| Compound | Space group | System | Method | Remark | Result |
|---|---|---|---|---|---|
| TaTi6 | I4/mmm | - | r²SCAN | - | volume 17 Å³ per atom |
| Mg4In3Cd | P4/mmm | - | LDA (VWN) | - | density of states within about 0.2 eV of the Fermi level 0.365 states/eV per atom |
| Al4Te2SeS | R3m | - | r²SCAN+D3(BJ) | - | hole mass (harmonic mean over directions) 0.482 m_e; shear modulus (Hill average) 17.85 GPa; Young's modulus (Hill average) 44.28 GPa; elastic constant C11 90.54 GPa; elastic constant C12 23.62 GPa |
| NiPtO4 | P-3m1 | -3% uniaxial strain along [0001] | HSE06 | - | theoretical smallest direct gap 1.571 eV; hole mass (harmonic mean over directions) 2.008 m_e |
| ordered Ba0.5Sr0.5Te | P4/mmm | - | HSE06 | - | theoretical band gap 2.4 eV |
| SrMnWO6 | P312 | - | r²SCAN+rVV10 | - | formation energy -2.6 eV per atom |
| RaCr2Bi2 | I4/mmm | - | PBEsol | - | magnetic moment 0.0 μB per atom |
| MnFeGe2 | P4/mmm | (100)-plane biaxial strain: -0.75% | r²SCAN | doubtful: this method may have relaxed the cell to another structure than the given one | density of states within about 0.2 eV of the Fermi level 0.672 states/eV per atom; mean Fermi velocity 3.601 10⁵ m/s; spin polarisation near the Fermi level -33.89 %; largest spin moment on one atom 3.445 μB; mean in-plane stress, positive in tension -0.076 GPa |
| LaAlS3 | R-3c | uniaxially strained by -3% along [1-100] | mBEEF | doubtful: the cells may differ in a second way, such as a distortion that only some of them made, so their differences needn't come from the stated change | theoretical smallest direct gap 1.907 eV |
| ScAgCu2F8 | I-4 | +2.4% biaxial strain in the (001) plane | HSE06 | - | volume 13 Å³ per atom |
| YNbN2 | P3m1 | P3m1 order with 12% unlike pairs | r²SCAN | - | density of states within about 0.4 eV of the Fermi level 0.302 states/eV per atom; energy relative to the P63/mmc order 221.8 meV/atom |
| Ga2AlAs2P | P3m1 | - | WC | - | theoretical band gap 0.7 eV |